Q: What does transition-state theory on r2SCAN+rVV10 (no better than guessing on published processes) give for the initial uptake of MoCl5 after the inhibitor trimethoxy(phenyl)silane (100 Pa; a full layer wherever it stays) on clean Mo(110) vs. a-Si<sub>3</sub>N<sub>4</sub>, σ(NH<sub>2</sub>) = 4.3 nm⁻², σ(NH) = 4.3 nm⁻² (precursor at 10 Pa) (remark: this method missed its lab check on sticking probabilities; first steps on ideal surfaces, not a film's selectivity; one patch of a glass that a learned potential made; the slab has a lower form; this approach missed its lab check on selectivity; uptake on Mo(110) may be too high; uptake on Si3N4 may be too high)?
A: The log10 of the relative uptake rate on Mo(110) versus Si<sub>3</sub>N<sub>4</sub> at 250 °C is 0.0, the log10 of the relative uptake rate on Mo(110) versus Si<sub>3</sub>N<sub>4</sub> at 400 °C is 0.1 and the log10 of the relative uptake rate on Mo(110) versus Si<sub>3</sub>N<sub>4</sub> at 550 °C is 0.5.